Computed values

When Si-Si bond cleavage in SiH(SiH3)F-SiH3 (a cluster model of silicon) by OH⁻ in aqueous solution (microsolvated by 3 extra waters, 1 mol/L etchant, associative route) is calculated with ωB97M-V/SMD//B3LYP-D4 (remark: this method missed its lab check; the change with temperature is unreliable), the log10 of the Eyring rate per bond in s⁻¹ (80 °C, 1 mol/L of etchant) is 6.9. We ran r²SCAN-D4/SMD//B3LYP-D4 on the hydrolytic splitting of the B(OH)2-OSi(OH)3 cluster (borosilicate glass model) at its B-O linkage by H3O⁺ in acidic aqueous solution (microsolvated by 4 extra waters, 1 mol/L etchant, associative route) (remark: this method missed its lab check; the change with temperature is unreliable; probably too high, as the hydronium must stay beside the bond) and found that its log10 of the Eyring rate per bond in s⁻¹ (80 °C, 1 mol/L of etchant) is 2.7 and its log10 of the Eyring rate per bond in s⁻¹ (160 °C, 1 mol/L of etchant) is 2.6. When the aqueous cleavage of the Ge-Ge bond of Ge(GeH3)(OH)2-GeH3 (a cluster model of germanium) by HF2⁻ (3 further explicit waters, etchant at 1 mol/L, associative path) is calculated with r²SCAN-D4/SMD//B3LYP-D4 (remark: this method missed its lab check; the change with temperature is unreliable; ωB97M-V's barriers for Ge and SiGe are far above those from measured etch rates), the log10 of the Eyring rate per bond in s⁻¹ (80 °C, 1 mol/L of etchant) is -3.9. When germanium-silicon bond oxidation by an aqueous etchant of H2O2 plus NH3 in the GeH(SiH3)(OH)-SiH3 cluster used to model SiGe (3 additional explicit water molecules, 1 M preassociated etchant, stepwise oxidation) is calculated with ωB97M-V/C-PCM//B3LYP-D4 (remark: this method missed its lab check; the change with temperature is unreliable; ωB97M-V's barriers for Ge and SiGe are far above those from measured etch rates), the log10 of the Eyring rate per bond in s⁻¹ (80 °C, 1 mol/L of preassociated etchant) is 2.0. We ran r²SCAN-D4/SMD//B3LYP-D4 on the aqueous oxidation of the Si-C bond of Si(OH)2F-CH2SiH3 (a cluster model of SiC or SiCO) by peracetic acid (3 further explicit waters, etchant at 1 mol/L, multistep oxidation) (remark: this method missed its lab check; the change with temperature is unreliable) and found that its log10 of the Eyring rate per bond in s⁻¹ (80 °C, 1 mol/L of etchant) is -2.0. When the reaction of aqueous H2PO4⁻ with the arsenic-doped oxide model cluster Si(OH)3-OAs(OH)2 that breaks the Si–O bond (microsolvated by 3 extra waters, 1 mol/L etchant, associative route) is calculated with PBE0-D3(BJ)/SMD//B3LYP-D4 (remark: this method missed its lab check; the change with temperature is unreliable), the log10 of the Eyring rate per bond in s⁻¹ (80 °C, 1 mol/L of etchant) is 3.9 and the log10 of the Eyring rate per bond in s⁻¹ (160 °C, 1 mol/L of etchant) is 3.6. We ran ωB97M-V/C-PCM//B3LYP-D4 on HCl attack on a WO2(OH)-OWO2OH cluster representing WO3 with W–O bond rupture in aqueous medium (1 M pre-complexed etchant, +3 explicit H2O, new metal-ligand bond forms first) (remark: this method missed its lab check; the change with temperature is unreliable; the metal has fewer neighbors than in many solids, so may react far more easily than its film; the metal may hold too few waters; ωB97M-V's barriers on metals are below measured ones; forms with a further bridge, which can be much lower, were left out) and found that its log10 of the Eyring rate per bond in s⁻¹ (80 °C, 1 mol/L of preassociated etchant) is 5.2. We ran PBE0-D3(BJ)/SMD//B3LYP-D4 on the aqueous cleavage of the Si-O bond of SiH(GeH3)2-OH (a cluster model of SiGe) by water (helped by H3PO4) (3 further explicit waters, etchant at 1 mol/L, associative path) (remark: this method missed its lab check; the change with temperature is unreliable) and found that its log10 of the Eyring rate per bond in s⁻¹ (80 °C, 1 mol/L of etchant) is 1.0 and its log10 of the Eyring rate per bond in s⁻¹ (160 °C, 1 mol/L of etchant) is 1.3. When the reaction of H3O⁺(aq) with the TiO2 model cluster Ti(OH)2F-OTi(OH)3 that hydrolyzes the Ti–O bond (3 extra explicit H2O, [etchant] = 1 M, hydrolysis pathway) is calculated with LC-ωPBE-D3(BJ)/SMD//B3LYP-D4 (remark: this method missed its lab check; the change with temperature is unreliable; the metal has fewer neighbors than in many solids, so may react far more easily than its film; the metal may hold too few waters; ωB97M-V's barriers on metals are below measured ones; forms with a further bridge, which can be much lower, were left out), the log10 of the Eyring rate per bond in s⁻¹ (80 °C, 1 mol/L of etchant) is 6.9 and the log10 of the Eyring rate per bond in s⁻¹ (160 °C, 1 mol/L of etchant) is 6.7. When the aqueous cleavage of the Si-O bond of Si(CH3)F2-OSiH3 (a cluster model of a low-k organosilicate) by H3PO4 (3 further explicit waters, etchant at 1 mol/L, associative path) is calculated with r²SCAN-D4/SMD//B3LYP-D4 (remark: this method missed its lab check; the change with temperature is unreliable), the log10 of the Eyring rate per bond in s⁻¹ (80 °C, 1 mol/L of etchant) is 2.6 and the log10 of the Eyring rate per bond in s⁻¹ (160 °C, 1 mol/L of etchant) is 2.5. We ran ωB97M-V/C-PCM//B3LYP-D4 on the aqueous cleavage of the Si-C bond of SiF3-CH=CH2 (a cluster model of a low-k film, as made or after a plasma) by acid hydrolysis with H3O⁺ (microsolvated by 3 extra waters, 1 mol/L etchant, associative route) (remark: this method missed its lab check; the change with temperature is unreliable; probably too high, as the hydronium must stay beside the bond) and found that its log10 of the Eyring rate per bond in s⁻¹ (80 °C, 1 mol/L of etchant) is -12.8 and its log10 of the Eyring rate per bond in s⁻¹ (160 °C, 1 mol/L of etchant) is -10.0. When the aqueous-phase Si-H cleavage reaction between HF and the Si(SiH3)3-H cluster representing silicon (microsolvated by 4 extra waters, 1 mol/L etchant, associative route) is calculated with LC-ωPBE-D3(BJ)/SMD//B3LYP-D4 (remark: this method missed its lab check; the change with temperature is unreliable), the log10 of the Eyring rate per bond in s⁻¹ (80 °C, 1 mol/L of etchant) is -2.9. When Si-C scission of SiF3-CF3 by HF2⁻ in water, modelling a low-k film before or after plasma exposure (microsolvated by 3 extra waters, 1 mol/L etchant, associative route) is calculated with LC-ωPBE-D3(BJ)/SMD//B3LYP-D4 (remark: this method missed its lab check; the change with temperature is unreliable), the log10 of the Eyring rate per bond in s⁻¹ (80 °C, 1 mol/L of etchant) is -4.2. When the aqueous cleavage of the Si-O bond of SiH-O at a corner of the cage Si4O6, whose other corners bear H (a cluster model of hydrogen silsesquioxane) by F⁻ (microsolvated by 3 extra waters, 1 mol/L etchant, associative route) is calculated with ωB97M-V/C-PCM//B3LYP-D4 (remark: this method missed its lab check; the change with temperature is unreliable; rough, as its top isn't a saddle), the log10 of the Eyring rate per bond in s⁻¹ (80 °C, 1 mol/L of etchant) is 5.0. We ran LC-ωPBE-D3(BJ)/SMD//B3LYP-D4 on the Y-O bond-breaking reaction in wet etching of Y silicate by aqueous HF (cluster model Y(OH)2(H2O)-OSi(OH)3) (3 additional explicit waters, etchant concentration 1 mol/L, via initial coordination of the entering group to the metal) (remark: this method missed its lab check; the change with temperature is unreliable; the metal has fewer neighbors than in many solids, so may react far more easily than its film; the metal may hold too few waters; ωB97M-V's barriers on metals are below measured ones; forms with a further bridge, which can be much lower, were left out) and found that its log10 of the Eyring rate per bond in s⁻¹ (80 °C, 1 mol/L of etchant) is 7.9. We ran ωB97M-V/C-PCM//B3LYP-D4 on HCl attack on a Ga(OH)F(H2O)-NHGa(OH)2(H2O) cluster representing GaN with Ga–N bond rupture in aqueous medium (1 M pre-complexed etchant, +3 explicit H2O, new metal-ligand bond forms first) (remark: this method missed its lab check; the change with temperature is unreliable; the metal has fewer neighbors than in many solids, so may react far more easily than its film; the metal may hold too few waters; ωB97M-V's barriers on metals are below measured ones; forms with a further bridge, which can be much lower, were left out) and found that its log10 of the Eyring rate per bond in s⁻¹ (80 °C, 1 mol/L of preassociated etchant) is 5.9. When the aqueous cleavage of the Ge-Si bond of Ge(SiH3)(OH)F-SiH3 (a cluster model of SiGe) by OH⁻ (3 further explicit waters, etchant at 1 mol/L, associative path) is calculated with ωB97M-V/C-PCM//B3LYP-D4 (remark: this method missed its lab check; the change with temperature is unreliable; ωB97M-V's barriers for Ge and SiGe are far above those from measured etch rates), the log10 of the Eyring rate per bond in s⁻¹ (80 °C, 1 mol/L of etchant) is 0.0. When Ta–O bond cleavage in TaO(OH)2-OTaO(OH)2 (Ta2O5 cluster model) by HF2⁻ and NH4⁺ in aqueous solution (1 M pre-complexed etchant, +3 explicit H2O, new metal-ligand bond forms first) is calculated with ωB97M-V/C-PCM//B3LYP-D4 (remark: this method missed its lab check; rough, as its top isn't a saddle; the metal has fewer neighbors than in many solids, so may react far more easily than its film; the metal may hold too few waters; ωB97M-V's barriers on metals are below measured ones; forms with a further bridge, which can be much lower, were left out), the log10 of the Eyring rate per bond in s⁻¹ (25 °C, 1 mol/L of preassociated etchant) is -0.5. We ran DLPNO-CCSD(T)/CBS//B3LYP-D4 plus ωB97M-V/SMD solvation on the aqueous cleavage of the Si-Cl bond of Si(SiH3)3-Cl (a cluster model of silicon after a halogen's etch) by HF2⁻ (1 further explicit water, etchant at 1 mol/L, associative path) (remark: this method missed its lab check; the change with temperature is unreliable; with so few waters the barrier may be far off) and found that its log10 of the Eyring rate per bond in s⁻¹ (80 °C, 1 mol/L of etchant) is 8.2. We ran PBE0-D3(BJ)/SMD//B3LYP-D4 on the aqueous oxidation of the Si-Si bond of SiF3-SiH2BH3⁻ (a cluster model of boron-doped silicon) by HO2⁻ (with 3 extra water molecules treated explicitly, 1 mol L⁻¹ etchant, oxidation via a multistep mechanism) (remark: this method missed its lab check; the change with temperature is unreliable; continuum solvation is poor at so high a charge) and found that its log10 of the Eyring rate per bond in s⁻¹ (80 °C, 1 mol/L of etchant) is 7.1. When the aqueous oxidation of the Si-Si bond of SiH(SiH3)(OH)-SiH3 (a cluster model of silicon) by peracetic acid with HF (3 further explicit waters, etchant at 1 mol/L, its parts already together, multistep oxidation) is calculated with ωB97M-V/C-PCM//B3LYP-D4 (remark: this method missed its lab check; the change with temperature is unreliable), the log10 of the Eyring rate per bond in s⁻¹ (80 °C, 1 mol/L of preassociated etchant) is -1.6. We ran r²SCAN-D4/SMD//B3LYP-D4 on the aqueous cleavage of the Si-O bond of SiF3-OHf(OH)3 (a cluster model of a silicate of Hf) by HF with H3O⁺ (3 further explicit waters, etchant at 1 mol/L, its parts already together, associative path) (remark: this method missed its lab check; the change with temperature is unreliable; the metal has fewer neighbors than in many solids, so may react far more easily than its film; the metal may hold too few waters; forms with a further bridge, which can be much lower, were left out) and found that its log10 of the Eyring rate per bond in s⁻¹ (80 °C, 1 mol/L of preassociated etchant) is 6.9. We ran PBE0-D3(BJ)/SMD//B3LYP-D4 on the aqueous oxidation of the Si-Si bond of SiH(SiH3)F-SiH3 (a cluster model of silicon) by H2O2 with HF (3 further explicit waters, etchant at 1 mol/L, its parts already together, multistep oxidation) (remark: this method missed its lab check; the change with temperature is unreliable) and found that its log10 of the Eyring rate per bond in s⁻¹ (80 °C, 1 mol/L of preassociated etchant) is 0.5. When H2O, assisted by H3PO4, cleaving the Si-Si bond of SiF2-Si in water on an edge of a ten-atom silicon cluster capped with H modelling a (100) surface (microsolvated by 3 extra waters, 1 mol/L etchant, associative route) is calculated with r²SCAN-D4/SMD//B3LYP-D4 (remark: this method missed its lab check; the change with temperature is unreliable), the log10 of the Eyring rate per bond in s⁻¹ (80 °C, 1 mol/L of etchant) is -0.6 and the log10 of the Eyring rate per bond in s⁻¹ (160 °C, 1 mol/L of etchant) is -0.1. When the aqueous cleavage of the Si-C bond of Si(OH)2F-CH2SiH3 (a cluster model of SiC or SiCO) by water (helped by NH3) (microsolvated by 3 extra waters, 1 mol/L etchant, associative route) is calculated with r²SCAN-D4/SMD//B3LYP-D4 (remark: this method missed its lab check; the change with temperature is unreliable), the log10 of the Eyring rate per bond in s⁻¹ (80 °C, 1 mol/L of etchant) is -6.0. We ran ωB97M-V/C-PCM//B3LYP-D4 on the aqueous cleavage of the Ge-O bond of Ge(OH)-OGeOH (a cluster model of GeO) by HF2⁻ (3 further explicit waters, etchant at 1 mol/L, associative path) (remark: this method missed its lab check; the change with temperature is unreliable) and found that its log10 of the Eyring rate per bond in s⁻¹ (80 °C, 1 mol/L of etchant) is 3.9. We ran ωB97M-V/C-PCM//B3LYP-D4 on Hf–N bond cleavage in HfF3-NHHf(OH)3 (a cluster model of an oxidized hafnium nitride surface) by OH⁻ in aqueous solution (3 extra explicit H2O, [etchant] = 1 M, hydrolysis pathway) (remark: this method missed its lab check; the change with temperature is unreliable; the metal has fewer neighbors than in many solids, so may react far more easily than its film; the metal may hold too few waters; ωB97M-V's barriers on metals are below measured ones; forms with a further bridge, which can be much lower, were left out) and found that its log10 of the Eyring rate per bond in s⁻¹ (80 °C, 1 mol/L of etchant) is -2.4. When the aqueous oxidation of the Si-Si bond of SiH2(SiH3)-SiH3 (a cluster model of silicon) by HO2⁻ (no further explicit waters, etchant at 1 mol/L, multistep oxidation) is calculated with r²SCAN-D4/SMD//B3LYP-D4 (remark: this method missed its lab check; the change with temperature is unreliable; with so few waters the barrier may be far off), the log10 of the Eyring rate per bond in s⁻¹ (80 °C, 1 mol/L of etchant) is 7.6. When the aqueous cleavage of the Si-O bond of SiF3-OSi(OH)3 (a cluster model of SiO2) by H3PO4 (2 further explicit waters, etchant at 1 mol/L, associative path) is calculated with r²SCAN-D4/SMD//B3LYP-D4 (remark: this method missed its lab check; the change with temperature is unreliable; a lower path may exist), the log10 of the Eyring rate per bond in s⁻¹ (80 °C, 1 mol/L of etchant) is 5.5 and the log10 of the Eyring rate per bond in s⁻¹ (160 °C, 1 mol/L of etchant) is 4.7. When Ge–O scission by HF2⁻(aq) in the Ge(OH)3-OSiH3 cluster representing the oxide of SiGe (microsolvated by 2 extra waters, 1 mol/L etchant, associative route) is calculated with r²SCAN-D4/SMD//B3LYP-D4 (remark: this method missed its lab check; the change with temperature is unreliable), the log10 of the Eyring rate per bond in s⁻¹ (80 °C, 1 mol/L of etchant) is 6.9. We ran LC-ωPBE-D3(BJ)/SMD//B3LYP-D4 on the aqueous cleavage of the Ga-O bond of Ga(OH)2(H2O)-OGa(OH)2(H2O) (a cluster model of Ga2O3) by NH2OH (by its O) (3 further explicit waters, etchant at 1 mol/L, a path on which the metal first binds the new group) (remark: this method missed its lab check; the change with temperature is unreliable; the metal has fewer neighbors than in many solids, so may react far more easily than its film; the metal may hold too few waters; ωB97M-V's barriers on metals are below measured ones; forms with a further bridge, which can be much lower, were left out) and found that its log10 of the Eyring rate per bond in s⁻¹ (80 °C, 1 mol/L of etchant) is 8.4.